Calculated properties

We ran r²SCAN on Rb2Li2ZrS4 in C222, #21 (C222 configuration, 50% heteroatomic pairs) (remark: doubtful: it includes the strain energy of another functional's geometry) and found that its E − E(C222 order, 100% unlike pairs) is -5.626 meV/atom.